GAM run on trigonal TiW3S4Se4 (P3m1) (remark: doubtful: it includes the strain energy of another functional's geometry) finished: formation energy = -0.31 eV/atom
rMGGAC run on cubic Hf3Al (Pm-3n) finished: electronic density of states near the Fermi level (within about 0.2 eV) = 0.905 states/eV per atom
DFT-HSE06 run on rhombohedral Ba2LaTaO6 (R-3) (remark: doubtful: the cell is unstable against strain in DFT) finished: C11 = 172.1 GPa, C12 = 149.4 GPa, C13 = 95.49 GPa, C33 = 185.3 GPa, C44 = -2.64 GPa
DFT-r2SCAN run on trigonal InGeO3 (P-31m) finished: formation energy = -1.70 eV/atom
DFT-PBEsol run on orthorhombic Mg3TaS4 (Cmmm) finished: electronic density of states near the Fermi level (within about 0.2 eV) = 0.367 states/eV per atom
EAM (force field) run on tetragonal MgPd4Ag4 (I4/mmm), (110) biaxial strain, ε = -1.5% finished: E(ε) − E(0) = 2.438 meV atom⁻¹, mean in-plane normal stress in the tension-positive convention = -1.678 GPa
PET-OMat-S (machine-learned potential) run on trigonal IrNi3Ag6Al2 (P3m1) finished: C11 = 197.7 GPa, C12 = 113.9 GPa, C13 = 86.38 GPa, C33 = 102.9 GPa, C44 = 9.59 GPa
SevenNet-l3i5 (machine-learned potential) run on orthorhombic NbNiSi3 (Cmmm), -0.8% strain applied along the [001] axis finished: E(ε) − E(0) = 0.335 meV atom⁻¹, stress along the uniaxial loading direction (positive for tension) = -0.945 GPa
HISS run on hexagonal Y2TiCu6 (P6/mmm) finished: calculated energy gap = 0.00 eV
DFT (LDA) run on Ge2SeTe, atomically thin sheet, isotropic in-plane strain of -1.5% (remark: doubtful) finished: ionization potential = 4.11 eV
DFT-PBEsol run on tetragonal Ru2CuAl (P4/mmm) finished: C13 = 194.6 GPa, C33 = 306.9 GPa, C44 = 173.4 GPa, ν_VRH = 0.295, longitudinal wave speed cL in a polycrystal = 6.322 km s⁻¹, polycrystalline transverse sound velocity = 3.406 km s⁻¹
DFT-r2SCAN run on Ba3Bi2P4 (C2/c) (remark: doubtful: it includes the strain energy of another functional's geometry) finished: formation energy = -0.73 eV/atom